Q: What does rev-vdW-DF2 give for a 4-atom Re cluster on monolayer h-BN (unreacted with the surface) (remark: the same calculation in r2SCAN+rVV10 missed its lab check; the flat form isn't level)?
A: The E(heaped or upright) − E(flat-lying) is 0.08 eV.

Task: estimate the RPBE result for a 3-atom Mg cluster on the bare TiC(100) surface (unreacted adsorbed state) (remark: the same calculation in r2SCAN+rVV10 missed its lab check).
Answer: E(heaped or upright) − E(flat-lying) 0.57 eV

Task: estimate the rev-vdW-DF2 result for a cluster of 5 niobium atoms on the otherwise adsorbate-free (110) face of rutile TiO2 (unreacted adsorbed state) (remark: the same calculation in r2SCAN+rVV10 missed its lab check; rests on an intact structure that is metastable against reacting with the surface; depends on the slab's thickness).
Answer: E(heaped or upright) − E(flat-lying) -1.09 eV

Task: estimate the r²SCAN+rVV10 result for a 3-atom Al cluster on β-Si3N4(10-10) with 4.5 NH2 and 4.5 NH per nm² (unreacted with the surface) (remark: this method missed its lab check; an atom lies within the surface; the flat form isn't level).
Answer: E(heaped or upright) − E(flat-lying) 0.17 eV

Task: estimate the DFT-PBEsol result for a 5-atom Nb cluster on α-cristobalite SiO2(101) with 4.9 single silanols per nm² (unreacted with the surface) (remark: the same calculation in r2SCAN+rVV10 missed its lab check; may include a change of the surface itself; rests on an intact structure that is metastable against reacting with the surface; the flat form isn't level).
Answer: E(heaped or upright) − E(flat-lying) -1.67 eV

Task: estimate the rev-vdW-DF2 result for a cluster of 4 Nb atoms on a single layer of 1T-HfS2 (unreacted adsorbed state) (remark: the same calculation in r2SCAN+rVV10 missed its lab check; rests on an intact structure that is metastable against reacting with the surface; the flat form isn't level).
Answer: E(heaped or upright) − E(flat-lying) -0.59 eV

Q: What does r²SCAN+rVV10 give for a 6-atom Sb cluster on the bare RuAl(110) surface (unreacted adsorbed state) (remark: this method missed its lab check; the slab's magnetism may be an artefact)?
A: The E(heaped or upright) − E(flat-lying) is 2.73 eV.

Task: estimate the DFT-PBEsol result for a 4-atom Sn cluster on Rh(111) (unreacted with the surface) (remark: the same calculation in r2SCAN+rVV10 missed its lab check).
Answer: E(heaped or upright) − E(flat-lying) 1.88 eV

Task: estimate the DFT-PBEsol result for Mo_6 on clean α-MoO3(010) (unreacted adsorbed state) (remark: the same calculation in r2SCAN+rVV10 missed its lab check; an atom lies within the surface; a larger cell may hold a lower, longer shape).
Answer: E(heaped or upright) − E(flat-lying) -0.58 eV

Q: What does rev-vdW-DF2 give for a 5-atom Co cluster on the bare m-ZrO2(-111) surface (unreacted adsorbed state) (remark: the same calculation in r2SCAN+rVV10 missed its lab check; the flat form isn't level)?
A: The E(heaped or upright) − E(flat-lying) is -0.23 eV.

Task: estimate the RPBE result for a cluster of 4 Zn atoms on Mo(110) precovered with 0.5 ML of O at threefold sites in a (2×1) pattern (unreacted adsorbed state) (remark: the same calculation in r2SCAN+rVV10 missed its lab check; a larger cell may hold a lower, longer shape; rests on an intact structure that is metastable against reacting with the surface; the flat form isn't level).
Answer: E(heaped or upright) − E(flat-lying) 0.10 eV

Task: estimate the DFT-PBEsol result for a 2-atom Ru cluster on bare monoclinic WO3(001) (unreacted with the surface) (remark: the same calculation in r2SCAN+rVV10 missed its lab check; an atom lies within the surface; may include a change of the surface itself).
Answer: E(heaped or upright) − E(flat-lying) 1.14 eV

Task: estimate the r²SCAN+rVV10 result for Zn ad-cluster of 2 atoms on Ta(110) (unreacted adsorbed state) (remark: this method missed its lab check).
Answer: E(heaped or upright) − E(flat-lying) 1.38 eV

Task: estimate the HSE06+D3(BJ)//r²SCAN+rVV10 result for a 6-atom Au cluster on hydroxylated monoclinic HfO2(-111), with 2.3 terminal OH and 2.3 bridging OH per nm² (unreacted with the surface) (remark: the same calculation in r2SCAN+rVV10 missed its lab check; rests on an intact structure that is metastable against reacting with the surface; the flat form isn't level).
Answer: E(heaped or upright) − E(flat-lying) 0.08 eV

Task: estimate the HSE06+D3(BJ)//r²SCAN+rVV10 result for a 4-atom Re cluster on hydroxylated α-Al2O3(0001), with 15.3 bridging OH per nm² (unreacted with the surface) (remark: the same calculation in r2SCAN+rVV10 missed its lab check; the flat form isn't level).
Answer: E(heaped or upright) − E(flat-lying) 0.02 eV

Task: estimate the rev-vdW-DF2 result for a 4-atom Co cluster on the bare AlN(10-10) surface (unreacted adsorbed state) (remark: the same calculation in r2SCAN+rVV10 missed its lab check).
Answer: E(heaped or upright) − E(flat-lying) 0.07 eV

Q: What does DFT-PBEsol give for a cluster of 6 iron atoms on a bare (10-10)-oriented wurtzite ZnO substrate (unreacted adsorbed state) (remark: the same calculation in r2SCAN+rVV10 missed its lab check; a larger cell may hold a lower, longer shape; rests on an intact structure that is metastable against reacting with the surface; the flat form isn't level)?
A: The E(heaped or upright) − E(flat-lying) is 0.08 eV.

Task: estimate the r²SCAN+rVV10 result for a 5-atom Nb cluster on bare cubic TaN(100), distorted (unreacted with the surface) (remark: this method missed its lab check; rests on an intact structure that is metastable against reacting with the surface; the slab's magnetism may be an artefact; a soft, vacancy-free slab, unlike the real crystal).
Answer: E(heaped or upright) − E(flat-lying) 0.44 eV

Task: estimate the r²SCAN+rVV10 result for a 4-atom In cluster on monolayer 1T-PtSe2 (unreacted with the surface) (remark: this method missed its lab check).
Answer: E(heaped or upright) − E(flat-lying) 0.60 eV

Q: What does RPBE give for a 6-atom Bi cluster on bare TaC(100) (unreacted with the surface) (remark: the same calculation in r2SCAN+rVV10 missed its lab check)?
A: The E(heaped or upright) − E(flat-lying) is -0.29 eV.

Q: What does rev-vdW-DF2 give for a 5-atom Sb cluster on monolayer MoSe2 (unreacted with the surface) (remark: the same calculation in r2SCAN+rVV10 missed its lab check)?
A: The E(heaped or upright) − E(flat-lying) is -0.82 eV.

Q: What does rev-vdW-DF2 give for Re_6/ML-WS2 (ML = monolayer) (unreacted adsorbed state) (remark: the same calculation in r2SCAN+rVV10 missed its lab check)?
A: The E(heaped or upright) − E(flat-lying) is -2.62 eV.

Task: estimate the r²SCAN+rVV10 result for a 5-atom Re cluster on Cu(111) (unreacted with the surface) (remark: this method missed its lab check).
Answer: E(heaped or upright) − E(flat-lying) -0.58 eV

Q: What does r²SCAN+rVV10 give for a 4-atom Zn cluster on bare InP(110) (unreacted with the surface) (remark: this method missed its lab check; the heaped form may be barely stable, or a saddle; the flat form isn't level)?
A: The E(heaped or upright) − E(flat-lying) is 0.65 eV.